{"formula": "KAlSe2", "sg": "I4/mcm, No. 140", "xc": "PBE", "density [g/cm³]": 3.42, "cohesive energy [eV/atom]": 3.51}
{"formula": "alpha-magnesium chloride", "sg": "R-3m, No. 166", "xc": "r2SCAN+rVV10", "density [g/cm³]": 2.38, "energy above competing phases [meV/atom]": -1445, "cohesive energy [eV/atom]": 3.71, "experiment": "density = 2320 kg/m³ (hexagonal, 298 K), cohesive energy = 247 kcal/mol (total bonding energy per mole of formula units)"}
{"formula": "MoCoB", "sg": "P-62m, No. 189", "xc": "r²SCAN", "density [g/cm³]": 8.99, "energy above competing phases [meV/atom]": 79, "cohesive energy [eV/atom]": 5.82, "states at Fermi level [per eV per atom]": 0.56}
{"formula": "Mn2Pd4GaSb", "sg": "R-3m, No. 166", "xc": "r²SCAN", "density [g/cm³]": 9.64, "energy above competing phases [meV/atom]": 44, "cohesive energy [eV/atom]": 4.04, "states at Fermi level [per eV per atom]": 0.38}
{"formula": "SrCu2S2", "sg": "P-3m1, No. 164", "xc": "r2SCAN+rVV10", "density [g/cm³]": 5.07, "energy above competing phases [meV/atom]": 37, "cohesive energy [eV/atom]": 4.36}
{"formula": "HgO", "sg": "P3221", "xc": "r2SCAN+rVV10", "density [g/cm³]": 11.21, "energy above competing phases [meV/atom]": -413, "cohesive energy [eV/atom]": 2.24, "experiment": "density = 11.14 g/cm³ (trigonal); HgO (Pnma): cohesive energy = 401.32 kJ/mol (enthalpy of atomisation at 298 K)"}
{"formula": "SrMnCl4", "sg": "P21/c, No. 14", "xc": "r2SCAN+U", "density [g/cm³]": 2.88, "energy above competing phases [meV/atom]": 50}
{"formula": "HoAu2", "sg": "I4/mmm, No. 139", "xc": "PBE", "density [g/cm³]": 14.76, "energy above competing phases [meV/atom]": -81, "states at Fermi level [per eV per atom]": 0.36}
{"formula": "ordered Zr0.5Ti0.5Br2", "sg": "Pmn21, No. 31", "xc": "r2SCAN+D3", "density [g/cm³]": 5.15}
{"formula": "bismuth dioxide (BiO2)", "sg": "C2/c, No. 15", "xc": "r2SCAN+D4", "density [g/cm³]": 9.40, "energy above competing phases [meV/atom]": 33}
{"formula": "Ce3In", "sg": "Pm-3m", "xc": "r²SCAN", "density [g/cm³]": 7.57, "energy above competing phases [meV/atom]": -37, "cohesive energy [eV/atom]": 3.92, "states at Fermi level [per eV per atom]": 1.91}
{"formula": "Bi4GeTe7", "sg": "P-3m1, No. 164", "xc": "r2SCAN+rVV10", "density [g/cm³]": 7.44, "energy above competing phases [meV/atom]": 3, "cohesive energy [eV/atom]": 2.87, "experiment": "density = 7.638 g/cm³ (trigonal, calculated from X-ray cell)"}
{"formula": "Ba3Fe2O7", "sg": "Cmce, No. 64", "xc": "HSE06", "density [g/cm³]": 6.24}
{"formula": "Pm4Lu2O9", "sg": "Cm, No. 8", "xc": "r²SCAN", "density [g/cm³]": 8.19, "energy above competing phases [meV/atom]": 33}
{"formula": "NaBaP", "sg": "P-62m, No. 189", "xc": "r²SCAN", "density [g/cm³]": 3.72, "energy above competing phases [meV/atom]": -82, "cohesive energy [eV/atom]": 3.15}
{"formula": "Yb3AsN", "sg": "Pm-3m, No. 221", "xc": "r²SCAN", "density [g/cm³]": 9.91, "cohesive energy [eV/atom]": 4.03, "states at Fermi level [per eV per atom]": 0.77}
{"formula": "EuScIr4", "sg": "F-43m, No. 216", "xc": "r²SCAN", "density [g/cm³]": 15.27, "energy above competing phases [meV/atom]": 60, "cohesive energy [eV/atom]": 6.44, "states at Fermi level [per eV per atom]": 1.17}
{"formula": "MgMn6Sn4As2", "sg": "P6/mmm, No. 191", "xc": "r²SCAN", "density [g/cm³]": 6.56, "cohesive energy [eV/atom]": 3.20, "states at Fermi level [per eV per atom]": 0.451}
{"formula": "NiMnFe2O6", "sg": "R3, No. 146", "xc": "r2SCAN+U", "density [g/cm³]": 5.44}
{"formula": "Mg2Co3O8", "sg": "P-1, No. 2", "xc": "r2SCAN+U", "density [g/cm³]": 4.66, "energy above competing phases [meV/atom]": 90}
{"formula": "RbAgBr4", "sg": "P21/c, No. 14", "xc": "r2SCAN+rVV10", "density [g/cm³]": 4.42, "cohesive energy [eV/atom]": 2.47}
{"formula": "NaMgBe3F9", "sg": "R3, No. 146", "xc": "r²SCAN", "density [g/cm³]": 2.21, "energy above competing phases [meV/atom]": 30, "cohesive energy [eV/atom]": 5.07}
{"formula": "Heusler Ru2TiAl", "sg": "Fm-3m, No. 225", "xc": "PBE", "density [g/cm³]": 8.15, "energy above competing phases [meV/atom]": -46, "cohesive energy [eV/atom]": 6.30, "states at Fermi level [per eV per atom]": 0.94}
{"formula": "aluminum fluoride (AlF3)", "sg": "I-42d, No. 122", "xc": "r²SCAN", "density [g/cm³]": 3.58, "energy above competing phases [meV/atom]": 83, "cohesive energy [eV/atom]": 5.34, "experiment": "AlF3 (R-3c): cohesive energy = 510 kcal/mol (298 K); AlF3 (trigonal, R-3c): density = 3.1 g/cm³"}
{"formula": "MgZrAu2", "sg": "Fm-3m, No. 225", "xc": "r²SCAN", "density [g/cm³]": 11.30, "energy above competing phases [meV/atom]": -41, "cohesive energy [eV/atom]": 4.21, "states at Fermi level [per eV per atom]": 0.46}
{"formula": "Cs2PtHg", "sg": "Cmcm, No. 63", "xc": "PBE", "density [g/cm³]": 7.00, "cohesive energy [eV/atom]": 1.91, "states at Fermi level [per eV per atom]": 0.22}
{"formula": "AlSbO4", "sg": "P-421m", "xc": "r²SCAN", "density [g/cm³]": 5.76, "energy above competing phases [meV/atom]": -106, "cohesive energy [eV/atom]": 5.23}
{"formula": "RbYF4", "sg": "P21/c, No. 14", "xc": "r²SCAN", "density [g/cm³]": 4.35, "cohesive energy [eV/atom]": 5.38}
{"formula": "KNaAg3F5", "sg": "I4mm, No. 107", "xc": "r2SCAN+U", "density [g/cm³]": 5.27}
{"formula": "Fe3Rh7", "sg": "Cmmm, No. 65", "xc": "r²SCAN", "density [g/cm³]": 10.99, "cohesive energy [eV/atom]": 5.31, "states at Fermi level [per eV per atom]": 0.906}
{"formula": "NaCuCl2", "sg": "R-3m, No. 166", "xc": "r2SCAN+rVV10", "density [g/cm³]": 2.62, "energy above competing phases [meV/atom]": 97, "cohesive energy [eV/atom]": 3.27}
{"formula": "RbCrCl3", "sg": "P63/mmc, No. 194", "xc": "PBE", "density [g/cm³]": 2.97, "energy above competing phases [meV/atom]": 86, "cohesive energy [eV/atom]": 3.23}